Simulation summary

When BiPd6Sc (space group P4/mmm) is calculated with DFT-PBEsol, the near-Fermi-level density of states (DOS, window half-width ≈ 0.4 eV) is 0.393 states/eV per atom.
We ran DFT-r2SCAN on a neutral Ta vacancy in TiTaGe (space group P31m) (27-atom cell) and found that its near-Fermi-level density of states (DOS, window half-width ≈ 0.4 eV) is 0.541 states/eV per atom.